Simulation summary

Calculations on Lu2BiAsO8 (space group C2) with HISS yield a computed band gap of 3.97 eV.
Calculations on Cu2CdGeS2Se2 (space group Fmm2) (-2.4% biaxial strain in the (001) plane) with CAM-B3LYP yield a computed band gap of 3.94 eV.
Calculations on TeSe₂ (space group C2, No. 5) with HSE06+D3(BJ) yield a computed band gap of 1.02 eV.
With HSE06 hybrid DFT, we obtain for Li₂ClI (space group I4̄2d, No. 122) a computed band gap of 5.51 eV.
Calculations on AuCrS₂ (space group R3̄m, No. 166) (+1% biaxial strain in the (10-10) plane) with PBEsol+DMFT yield a computed band gap of 1.13 eV.
With optB86b-vdW, we obtain for stannite Cu₂HgSiTe₄ (space group I4̄2m, No. 121) (+2% biaxial strain in the (110) plane) a computed band gap of 0.00 eV.
Calculations on Ba₂CuO₃ (space group Immm, No. 71) (+0.5% uniaxial strain along [001]) with PBEsol+DMFT yield a computed band gap of 0.00 eV.
With rev-vdW-DF2, we obtain for MgScCuZn (space group F4̄3m, No. 216) a computed band gap of 0.00 eV.